r²SCAN on HSE06 geometries gives C substituting for O complexed with Y substituting for Hf in polar orthorhombic hafnium(IV) oxide (Pca21, #29) (charge 0, spin 1/2, on the O site with 4 Hf at a mean 2.18 Å, about C1 symmetry, nucleus: O with 1 C at 1.44 Å and 4 Hf at 2.16 to 2.74 Å, 1.44 Å from the atom with the most spin) (remark: the electron may be partly the host's own) an eQV_zz/h at the ¹⁷O nucleus of -7.81 MHz and a net spin within the atom's Voronoi cell of 0.101 electrons.
r²SCAN on HSE06 geometries predicts that N substituting for O complexed with Si substituting for Al in alpha-aluminum(III) oxide (charge -1, spin 1/2, about C1 symmetry, nucleus: O with 3 Al at 1.77 to 1.89 Å, 2.49 Å from the atom with the most spin) (remark: this charge is never the stable one) has an eQV_zz/h at the ¹⁷O nucleus of 2.88 MHz and a net spin within the atom's Voronoi cell of 0.098 electrons.